Simulation summary

With hybrid DFT (HSE06), we obtain for the F<sub>O</sub>-Al<sub>Sc</sub> complex in cubic scandium sesquioxide (Ia-3) (ground-state structure at each charge state q) (remark: not checked against measurements) a relaxation volume for q = +1, E<sub>F</sub> at the VBM of -6.5 Å³, a relaxation volume for q = +1, E<sub>F</sub> at the CBM of -5.2 Å³, a lowest (most negative or least positive) strain derivative of the formation energy among defect orientations, (001) biaxial tension, charge state +1, Fermi level at the valence band maximum of 59 meV/%, a largest (most positive) strain derivative of the formation energy among defect orientations, (001) biaxial tension, charge state +1, Fermi level at the valence band maximum of 99 meV/%, a minimum ∂E<sub>form</sub>/∂ε over orientations, uniaxial tension along [110] with lateral relaxation, charge state +1, Fermi level at E<sub>v</sub> of 8 meV/% and a strain coefficient of the formation energy (tension positive) for uniaxial loading along [110] with free lateral relaxation, most positive over orientations, charge +1, Fermi level at E<sub>V</sub> of 63 meV/%. Calculations on the Mg<sub>Si</sub>-F<sub>O</sub> complex in α-quartz silicon(IV) oxide (P3<sub>2</sub>21) (ground-state structure at each charge state q) with DFT (r2SCAN) (remark: not checked against measurements) yield a relaxation volume for q = -1, E<sub>F</sub> at the VBM of 16.7 Å³, a relaxation volume for q = -1, E<sub>F</sub> at the CBM of 1.8 Å³, a change in formation energy per unit tensile biaxial strain in the (001) plane for charge state -1 with the Fermi level at the valence band maximum of -87 meV/%, a minimum ∂E<sub>form</sub>/∂ε over orientations, uniaxial tension along [100] with lateral relaxation, charge state -1, Fermi level at E<sub>v</sub> of -59 meV/% and a strain coefficient of the formation energy (tension positive) for uniaxial loading along [100] with free lateral relaxation, most positive over orientations, charge -1, Fermi level at E<sub>V</sub> of 2 meV/%. Calculations on Al on Ge's site next to a vacancy of O in rutile GeO2 (P42/mnm) (in its lowest form at each charge) with hybrid DFT (HSE06) (remark: not checked against measurements) yield a relaxation volume for q = +1, E<sub>F</sub> at the VBM of 1.4 Å³, a relaxation volume for q = +1, E<sub>F</sub> at the CBM of 9.8 Å³, a change in formation energy per unit tensile biaxial strain in the (001) plane for charge state +1 with the Fermi level at the valence band maximum of -18 meV/% and a slope of defect formation energy vs. tensile strain, uniaxial stress along [100], charge +1, Fermi level at the valence band edge of -5 meV/%. Calculations on Na on Zn's site next to Na on Zn's site in zinc-blende ZnS (F-43m) (in its lowest form at each charge) with hybrid DFT (HSE06) (remark: the pair may not be bound; not checked against measurements) yield a relaxation volume for q = -2, E<sub>F</sub> at the VBM of 24.8 Å³, a relaxation volume for q = -2, E<sub>F</sub> at the CBM of 4.5 Å³, a lowest (most negative or least positive) strain derivative of the formation energy among defect orientations, (001) biaxial tension, charge state -2, Fermi level at the valence band maximum of -104 meV/%, a largest (most positive) strain derivative of the formation energy among defect orientations, (001) biaxial tension, charge state -2, Fermi level at the valence band maximum of -78 meV/%, a minimum ∂E<sub>form</sub>/∂ε over orientations, uniaxial tension along [110] with lateral relaxation, charge state -2, Fermi level at E<sub>v</sub> of -53 meV/% and a strain coefficient of the formation energy (tension positive) for uniaxial loading along [110] with free lateral relaxation, most positive over orientations, charge -2, Fermi level at E<sub>V</sub> of -29 meV/%. Calculations on Ta on Ti's site next to a vacancy of Ti in α-Ti (P63/mmc) (in the lowest form on its migration path) with RPBE (remark: a rival form or path lies close; the same calculation in PBEsol missed its lab check) yield a relaxation volume ΔV<sub>rel</sub> of -5.8 Å³. Calculations on the H<sub>i</sub>-Mg<sub>Al</sub> complex in rhombohedral perovskite lanthanum aluminium oxide (ground-state structure at each charge state q) with HSEsol (remark: rough, as the host's stress is far from linear; not checked against measurements) yield a relaxation volume for q = +1, E<sub>F</sub> at the VBM of 10.5 Å³ and a relaxation volume for q = +1, E<sub>F</sub> at the CBM of 8.7 Å³. With DFT (r2SCAN), we obtain for Be on Ga's site next to Ti on Ga's site in beta-Ga2O3 (C2/m) (in its lowest form at each charge) (remark: not checked against measurements) a relaxation volume in charge state 0 of -6.4 Å³, a slope of the defect formation energy versus biaxial strain in the (001) plane (tensile positive) for charge state 0 of 114 meV/% and a strain derivative of the defect formation energy under uniaxial tension along [100], charge state 0 of 16 meV/%. With hybrid DFT (HSE06), we obtain for Pt<sub>Ge</sub> in Ge (germanium) (ground-state structure at each charge state q) (remark: the spin is unsure) a relaxation volume in charge state 0 of -1.9 Å³, a minimum dE_f/dε over defect orientations for biaxial tensile strain in the (001) plane, charge state 0 of -57 meV/%, a max. slope of formation energy vs. (001) biaxial tensile strain across orientational variants of the defect, charge 0 of 149 meV/%, a strain derivative of the defect formation energy for uniaxial stress along [110] (tensile strain positive), charge state 0, minimum over defect orientations of -28 meV/% and a maximum ∂E<sub>form</sub>/∂ε over orientations, uniaxial tension along [110] with lateral relaxation, charge state 0 of 73 meV/%. Calculations on the Ca<sub>Ga</sub>-Ca<sub>Ga</sub> complex in GaN (gallium mononitride) (ground-state structure at each charge state q) with DFT (r2SCAN) (remark: the pair may not be bound; not checked against measurements) yield a relaxation volume for q = -2, E<sub>F</sub> at the VBM of 22.4 Å³, a relaxation volume for q = -2, E<sub>F</sub> at the CBM of 11.0 Å³, a change in formation energy per unit tensile biaxial strain in the (001) plane for charge state -2 with the Fermi level at the valence band maximum of -463 meV/%, a minimum ∂E<sub>form</sub>/∂ε over orientations, uniaxial tension along [100] with lateral relaxation, charge state -2, Fermi level at E<sub>v</sub> of -158 meV/% and a strain coefficient of the formation energy (tension positive) for uniaxial loading along [100] with free lateral relaxation, most positive over orientations, charge -2, Fermi level at E<sub>V</sub> of -155 meV/%. Calculations on Hf on Ga's site in zinc-blende GaAs (F-43m) (in its lowest form at each charge) with DFT (r2SCAN) yield a relaxation volume in charge state 0 of 12.4 Å³, a minimum dE_f/dε over defect orientations for biaxial tensile strain in the (001) plane, charge state 0 of -74 meV/%, a max. slope of formation energy vs. (001) biaxial tensile strain across orientational variants of the defect, charge 0 of -46 meV/%, a strain derivative of the defect formation energy for uniaxial stress along [110] (tensile strain positive), charge state 0, minimum over defect orientations of -36 meV/% and a maximum ∂E<sub>form</sub>/∂ε over orientations, uniaxial tension along [110] with lateral relaxation, charge state 0 of -23 meV/%. With DD-r2SCAN, we obtain for the V<sub>O</sub>-N<sub>O</sub> complex in θ-aluminum(III) oxide (C2/m) (at the global minimum of its migration energy profile) (remark: a rival form or path lies close; not checked against measurements) a relaxation volume for q = -1, E<sub>F</sub> at the VBM of 1.6 Å³ and a relaxation volume for q = -1, E<sub>F</sub> at the CBM of -5.6 Å³. Calculations on Nb on Hf's site next to Sr on Hf's site in monoclinic HfO2 (P21/c) (in its lowest form at each charge) with hybrid DFT (HSE06) (remark: not checked against measurements) yield a relaxation volume for q = -1, E<sub>F</sub> at the VBM of 9.5 Å³, a relaxation volume for q = -1, E<sub>F</sub> at the CBM of 9.4 Å³, a change in formation energy per unit tensile biaxial strain in the (001) plane for charge state -1 with the Fermi level at the valence band maximum of -228 meV/% and a slope of defect formation energy vs. tensile strain, uniaxial stress along [100], charge -1, Fermi level at the valence band edge of -107 meV/%.